Simulation summary

## NaZnHP2O7 (P-1)
r2SCAN results
static εr: 8.0

## ordered Mg0.5Cd0.5O (I-42d)
r2SCAN results
static εr: 7.7

## Mg2GeO4 (Imma)
r2SCAN results
static εr: 9.3

## Ag2AlBO4 (I-4)
r2SCAN results
static εr: 10.1

## Sr2Mn2O4Se (Pnma)
r2SCAN and HSE06 results
static εr: 12.4

## MgCo2F6 (R3)
r2SCAN+U and PBEsol+U results
static εr: 5.3

## Li2ZnCl4 (Fd-3m)
r2SCAN results
static εr: 8.0

## Zn2Ge3O8 (C2/m)
r2SCAN results
static εr: 11.1

## Au3AsS3 (R3c)
r2SCAN results
static εr: 9.3

## chalcopyrite AgAlS2
r2SCAN results
static εr: 7.6

## SrLu2O4 (Pnma)
r2SCAN results
static εr: 17.1

## Ba3Ca2Si2N6 (C2/c)
r2SCAN results
static εr: 17.6

## Ag2NiScF7 (Imm2)
r2SCAN+U and HSE06 results
static εr: 10.9

## MoO2Cl2·H2O (Pmn21)
r2SCAN and r2SCAN+rVV10 results
static εr: 6.2

## Li2UBr6 (P-31c)
r2SCAN+rVV10 and PBEsol+U results
static εr: 7.3

## Co(N2H5)2(SO4)2 (P-1)
r2SCAN+U+rVV10 and HSE06 results
static εr: 5.9

## TiSiO4 (F-43m)
r2SCAN results
remark: has imaginary modes
static εr: 4.7
measured: Ti0.5Si0.5O2 (alloy): static permittivity 23 (sol-gel film calcined at 600 C, 0.5 kHz to 13 MHz, approximate)

## BaScO2F (P4/mmm)
r2SCAN results
static εr: 60.6

## CrIrF6 (R-3)
r2SCAN+U and HSE06 results
static εr: 4.9

## Mg2HgSe3 (Cc)
r2SCAN and r2SCAN+rVV10 results
static εr: 10.0

## MgGeSe3 (P21/m)
r2SCAN and r2SCAN+rVV10 results
remark: has imaginary modes
static εr: 9.8

## Sr2ZnRhO6 (P21/c)
r2SCAN and HSE06 results
static εr: 32.8

## Na4WO5 (P-1)
r2SCAN results
static εr: 12.1

## FeCrO3 (R-3)
r2SCAN+U and HSE06 results
static εr: 15.4

## Rb2PdSe2 (Immm)
r2SCAN and r2SCAN+rVV10 results
static εr: 8.6

## ScAlTeO6 (P-31c)
r2SCAN results
static εr: 13.4

## Ba3(PSe4)(PO4) (P-1)
r2SCAN results
static εr: 12.3

## Dy3NS3 (Pnma)
r2SCAN results
static εr: 18.3

## calciborite (CaB2O4) (Pccn)
r2SCAN results
static εr: 7.2

## NaI3O8 (P-4)
r2SCAN results
static εr: 14.1

## LaScGe2O7 (C2)
r2SCAN results
static εr: 12.4

## NaMnAs (P4/nmm)
r2SCAN and HSE06 results
static εr: 11.9